Calculated properties

Q: What does PET-OMAD-S+D3(BJ) (machine-learned potential) give for the Ge_Sn defect in In₂SnS (I4̄2d, no. 122) (1 in every 8 substituted)?
A: The energy of substitution is 0.00 eV.

Q: What does DFT-PBEsol give for ordered Ta₀.₅Nb₀.₅Pd₅Ag₂ (Cmmm, no. 65)?
A: The vL (polycrystal) is 4.784 km s⁻¹, the isotropic aggregate VS is 2.413 km s⁻¹ and the Debye temperature derived from elastic moduli is 324.6 K.

Q: What does HSEsol give for the Mo_Ge defect in alpha-quartz GeO₂ (P3₁21, no. 152) (1 in every 9 substituted)?
A: The theoretical maximum bandgap in the neighbourhood of the Fermi energy is 2.984 eV, the theoretical ε(lowest unoccupied) − ε(highest occupied) is 2.057 eV, the cell spin magnetic moment is 2 μ_B and the largest atomic spin magnetic moment is 1.623 μ_B.
Measurements on undoped GeO2 (hexagonal, quartz type, P3121) find a band gap of 6.6 eV.

Q: What does DFT-r2SCAN give for MoCoGe (Pnma, no. 62)?
A: The formation enthalpy is -0.06 eV per atom.

Q: What does DFT-HSE06 give for a BaY₂NiO₅(100) slab (Immm, no. 71) (t_film = 7.5 Å) (remark: not the ground state)?
A: The largest atomic spin magnetic moment is 1.702 μ_B.

Q: What does r2SCAN+D3(BJ)-ATM give for the S_N defect (site 2 of 3) in In₄N₃P (Pm, no. 6) (1 in every 12 substituted)?
A: The energy of substitution is -0.93 eV.

Task: estimate the PET-OMat-S (machine-learned potential) result for a Sc₃AuGa₂(110) slab (P4/mmm, no. 123) (t_film = 7.2 Å).
Answer: surface energy γ 1.09 J/m²

Task: estimate the DFT-r2SCAN result for the Cd_Ga defect in AgGaSeTe (I2₁2₁2₁, no. 24) (1 in every 8 substituted).
Answer: cell parameter a 6.069 angstrom, b lattice parameter 6.256 angstrom, cell length c 11.80 angstrom, average nearest-neighbor distance at the 4-coordinate dopant site 2.717 angstrom and lattice volume change on a per-atom basis 1.103 %

Task: estimate the HISS result for a Ga₃NPSb(010) slab (Cm, no. 8) (t_film = 7.5 Å).
Answer: theoretical electronic band gap 2.33 eV

Task: estimate the DD-r2SCANH result for the Ir_Cu defect in chalcopyrite-type CuPN₂ (1 in every 10 substituted) (remark: doubtful).
Answer: theoretical maximum bandgap in the neighbourhood of the Fermi energy 1.921 eV

Q: What does DFT-PBEsol give for Rb₃TlLa₂In₂O₈ (C2/m, no. 12) (remark: doubtful: the cell and its end members may not have kept one structure)?
A: The excess enthalpy over a mechanical mixture of P2/m Rb₂LaInO₄ and P2/m Tl₂LaInO₄ is -0.717 meV atom⁻¹.

Q: What does DFT-HSE06 give for the Sb_Ge defect in Ni₅SnGe (P4/mmm, no. 123) (1 in every 4 substituted)?
A: The DOS within ~0.4 eV of EF is 0.213 states/eV per atom.

Q: What does PET-OMAD-S+D3(BJ) (machine-learned potential) give for KMgSbCl6 (P312)?
A: The Hill-averaged shear modulus GH is 7.06 GPa, the Young's modulus E in the Hill approximation is 19.01 GPa, the elastic constant C11 is 40.18 GPa, the elastic constant C12 is 25.91 GPa, the elastic constant C13 is 14.83 GPa and the elastic constant C33 is 18.64 GPa.

Task: estimate the DFT-PBEsol result for the I_S defect (site 4 of 6) in a sheet of Sb₃AsS₆ (1 in every 18 substituted).
Answer: electron work function 4.51 eV

Q: What does PET-OMat-S (machine-learned potential) give for Zn₃CdHg₂S₆ (P1, no. 1)?
A: The Hill-averaged shear modulus GH is 22.76 GPa, the Young's modulus E in the Hill approximation is 60.45 GPa, the ω_max(Γ) of the simulation cell is 304.1 cm-1, the excess enthalpy over a mechanical mixture of Cmc21 Cd₂HgS₃ and Cmc21 Zn₂HgS₃ is 4.863 meV atom⁻¹, the Poisson's ratio (Voigt–Reuss–Hill average) is 0.328 and the vL (polycrystal) is 4.063 km s⁻¹.

Q: What does TASK give for a NaLuSe₂(112̄0) slab (R3̄m, no. 166) (t_film = 4.0 Å)?
A: The electron affinity χ is 1.60 eV.

Task: estimate the DFT-HSE06 result for a Ti₅CuAl₄(101) slab (P4/mmm, no. 123) (t_film = 5.5 Å).
Answer: electron work function 3.69 eV

Task: estimate the DFT-HSE06 result for a SrPtPoO₆(112̄0) slab (P312, no. 149) (t_film = 8.1 Å).
Answer: surface energy γ 1.43 J/m²

Q: What does DFT-HSE06 give for NbMnAs (P-62m) (remark: not the ground state)?
A: The DOS within ~0.4 eV of EF is 0.387 states/eV per atom, the spin polarization ratio near the Fermi energy is -1.65 % and the largest atomic spin magnetic moment is 3.875 μ_B.

Task: estimate the SG4 result for a neutral C interstitial in PdTe2 (Pnma) (24-atom cell).
Answer: DOS within ~0.4 eV of EF 0.445 states/eV per atom

Q: What does DFT-HSE06 give for a (110) surface slab of Mn₄FePtNi₄ (thickness ≈ 9 Å, indices referred to the ordered cell, Pd substituted for the outermost Mn)?
A: The total magnetic moment per atom is 1.98 μB/atom.

Q: What does DFT-PBEsol give for an Au₅Zn₂Ga₂(001) slab (C2/m, no. 12) (t_film = 10.5 Å)?
A: The electron work function is 4.46 eV.

Task: estimate the r2SCAN+rVV10 result for the neutral V_Br defect in InSb₂O₄Br (P4/mmm, no. 123) (32 atoms per supercell, pure elements as reference).
Answer: E_form 3.08 eV

Task: estimate the DFT-HSE06 result for the (001) surface of YIrSn (Pnma) (15.9 Å film).
Answer: theoretical electronic band gap 0.00 eV

Task: estimate the optPBE-vdW result for TaV₄Pd (Cmmm, no. 65).
Answer: DOS within ~0.4 eV of EF 1.048 states/eV per atom and excess enthalpy over a mechanical mixture of Cmmm V₅Pd and Cmmm Ta₅Pd 20.66 meV atom⁻¹

Task: estimate the optB86b-vdW result for BaIrPtS₄O₂ (C2, no. 5) (remark: doubtful: it includes the strain energy of another functional's geometry).
Answer: formation enthalpy -0.87 eV per atom

Task: estimate the DFT-r2SCAN result for a neutral Ga vacancy (site 1 of 4) in Ga4B3As7 (Cm) (42-atom cell, from the pure elements) (remark: doubtful).
Answer: E_form 2.10 eV

Task: estimate the DFT-PBEsol result for the (001) surface of Tl2ReCl2Br4 (C2/m) (11.8 Å film) (remark: not the ground state).
Answer: ionization energy 5.43 eV

Q: What does DFT (LDA) give for CaSb2O4 (C2/m)?
A: The mean atomic volume is 15.8 Å³/atom.

Q: What does vdW-DF3-opt1 give for a CsBaIrH₆(110) slab (F4̄3m, no. 216) (t_film = 11.7 Å)?
A: The theoretical electronic band gap is 2.51 eV.

Q: What does DFT-PBEsol give for the neutral Nᵢ defect in Ti₅O (C2/c, no. 15) (in the titanium-rich limit, using a cell of 36 atoms)?
A: The E_form is -4.08 eV.

Task: estimate the AM05 result for a (110) surface slab of CoGaGe (slab thickness of about 10 Å, surface indexed in the ordered cell).
Answer: DOS within ~0.2 eV of EF 0.693 states/eV per atom